Simulation summary

RPBE//r2SCAN+rVV10 run on hydroxylated anatase TiO2(001), OH_t density = 4.7 nm⁻² (t = terminal), reaction O-H* + O-TiBr3* → (O)2TiBr2* + HBr (later ligand exchange; following O-H* + TiBr4 → O-TiBr3* + HBr; the grafted Ti is bonded to one O and one OH of the surface), lateral cell area of 1.28 nm² (remark: not checked against measurements) finished: net reaction energy to the desorbed, separated products = -0.16 eV, reaction energy ΔE before by-product desorption, products adsorbed = -0.03 eV, desorption energy E_des (gaseous product) = -0.13 eV
r2SCAN+rVV10//rev-vdW-DF2 run on SiH2Cl* → SiHCl* + H* on the Sc/Si-terminated ScSi(010) surface (lattice constants c < a < b) (remark: the same calculation in rev-vdW-DF2 missed its lab check; the barrier may be far too high, as the top wasn't joined to the reactant; no saddle, as the path falls straight to the products) finished: peak energy of the proposed reaction pathway with respect to the adsorbed reactant = 0.48 eV
CCSD(T)//ωB97X-D3(BJ) run on the gas-phase protolysis MoF5 + HN(CH3)2 → Mo(N(CH3)2)F4 + HF (remark: the same calculation in ωB97M-V missed its lab check on transition metals' reaction enthalpies) finished: ΔH_r(T = 298 K) = -75.0 kJ mol⁻¹
DD-r2SCAN run on low quartz (O2Si), germanium-for-silicon substitution neighboring an oxygen interstitial, global-minimum configuration found for each charge state (remark: not checked against measurements) finished: charge-state -2 relaxation volume, Fermi level pinned to the valence band edge = 36.6 Å^3, relaxation volume for q = -2, E_F at the CBM = -4.8 Å^3, sensitivity of the defect formation energy to biaxial tensile strain in the (001) plane, charge state -2, electron chemical potential at the VBM = -217 meV/%, strain sensitivity of the defect formation energy under [100] uniaxial tensile stress, signed minimum over orientations (q = -2, Fermi level at VBM) = -115 meV/%, upper limit over orientations of the formation energy vs. tensile strain slope, uniaxial stress along [100], charge -2, Fermi energy at the valence band edge = -78 meV/%
r2SCAN ΔSCF on r2SCAN+rVV10 geometries run on amorphous HfO2 with 6.7 F per nm², O atom (bonded to Mo, and to Hf of the surface; one of 2 alike) of intact adsorbed MoO2Cl2, coverage 0.84 per nm² (remark: not checked against measurements; one small patch, and a learned potential made the glass; the surface is metastable, as it has a lower form; at best metastable, as a reacted form is lower; less sure, as electrons probably drifted into a level that the hole pulls down) finished: E_B(O 1s) − E_B(O 1s, O bonded to Mo in MoO2Cl2 gas) = -0.23 eV, core-hole screening part of the O 1s CLS relative to O bonded to Mo in an isolated MoO2Cl2 molecule = -1.45 eV
r2SCAN+rVV10 on rev-vdW-DF2 geometries run on bare WC(0001), ending in W, ordered monolayer of the thiol C6H6S (R-SH → RS* + ½ H2, R = phenyl), 3.9 molecules per square nanometre, with 2 in the computational cell (remark: not checked against measurements) finished: bare-substrate work function = 5.15 eV
rev-vdW-DF2 run on reaction Ni(CH2CHCH2)(Cp)* → Ni(cyclo[CCHCHCHCH])(CH2CHCH2)* + H* on Ni/Si-terminated NiSi(111) precovered with 2.6 N(CH3)2 per nm², lateral cell area: 1.16 nm² (remark: this method missed its lab check on clean surfaces' barriers; the layer rearranges into a higher form than its reference, and a lower one may exist; the barrier may be too high, as the path starts above the reactants' lowest state) finished: forward activation barrier from the adsorbed reactant = 1.10 eV
DFT (r2SCAN) run on amorphous In-Ga-Zn oxide (In:Ga:Zn = 1:1:4), Zn atom (bonded to 4 O; 2.95 Å from the defect) at interstitial H (charge -1; as H on metal; nearest metals Zn at 1.6 Å, Zn at 1.8 Å, Zn at 2.7 Å, Zn at 3.0 Å and Ga at 3.1 Å) (remark: such values missed their lab check; a learned potential made the glass; usually not the lowest form at this charge) finished: ⁶⁷Zn C_Q = -14.1 MHz, quadrupolar asymmetry parameter η_Q = 0.66
r2SCAN+rVV10 with HSE06 band edges run on orthorhombic S3Sb2, carbon-for-sulfur substitution, at the 4c position, 3 × Sb at ⟨d⟩ = 2.72 Å (remark: an unsure finite-size correction) finished: (2+/6+) transition level above the valence band = 0.71 eV, (2+/6+) transition level below the conduction band = 1.12 eV
RPBE//rev-vdW-DF2 run on dissociation of adsorbed SiH2Cl2 into adsorbed SiHCl2 and adsorbed H on the Si-terminated (111) surface of CoSi2 precovered with 4.0 cyclopentadienyl (Cp) per nm², lateral cell area: 1.49 nm² (remark: the layer has a lower arrangement that the search missed; the layer rearranges into a higher form than its reference, and a lower one may exist; the clean surface's cell may differ in width; the clean surface's value is doubtful) finished: ΔΔE_TS (covered − clean, each vs. gas phase) = 1.44 eV
hybrid DFT (HSE06) run on interstitial H in the near-interface region of the SiO2/GaN(1-100) system, d = 4.6 Å from interface 1 into a-SiO2, bonding: 1 O (q = +1), 1 Si (q = -1) (remark: one site in one model; shallow levels aren't counted; its depth differs with its charge) finished: equilibrium defect charge state across the full band gap of GaN = 1 e
optB88-vdW//rev-vdW-DF2 run on reaction Ru(cymene)(tmm)* → Ru(cymene)* + tmm* on Ru(0001) precovered with 5.0 H per nm², 1.59 nm² cell, cymene: p-cymene, tmm: trimethylenemethane (remark: the same calculation in rev-vdW-DF2 missed its lab check on clean surfaces' barriers; the search may have missed a lower arrangement of the layer; the clean surface's value is doubtful; DFT didn't follow the whole path; it binds differently on the clean surface) finished: ΔΔE_TS (covered − clean, each vs. gas phase) = -0.35 eV
ωB97X-D3(BJ) run on homogeneous gas-phase reaction of the Ti(N(CH3)2)4 precursor with SiH2Cl2 (silylated product Ti(N(CH3)2)3(SiHCl2), byproduct HN(CH3)2) finished: entropy change of the reaction at 298 K and 1 bar = 5.1 J/(mol K), vibrational zero-point term in Δ_rH = 12.1 kJ mol⁻¹
DFT (r2SCAN) run on InSb (F-43m) with Cd replacing 6.25% of the In atoms (9.0×10²⁰ cm⁻³), periodic impurities in the neutral charge state, lattice vectors from r2SCAN+rVV10 before doping (remark: the same calculation in HSE06 missed its lab check) finished: relative change in the optical effective mass due to spin-orbit coupling for the undoped host at the same hole density in the rigid-band approximation = 28 %
binary-encounter-Bethe (BEB) theory on G0W0 levels//ωB97X-D3(BJ) run on gaseous SiH3CH2SiH2Me, name: 1,3-disilabutane (remark: not checked against measurements) finished: electron kinetic energy at the ionisation cross-section peak (E_peak) = 64 eV
B3LYP-D4/C-PCM run on first TS on the Si–O cleavage pathway for F⁻ attack on the SiO2 model cluster Si(OSiH3)F2-OSiH3 in aqueous solution, no further explicit waters, etchant at 1 mol/L, associative path; at this point: Si-F forms finished: Si–O(leaving group) distance = 1.596 angstrom, modulus of the imaginary frequency ω_i = 87 cm⁻¹, incipient Si–F bond length = 2.900 angstrom, entering group–reaction centre–leaving group angle = 76 °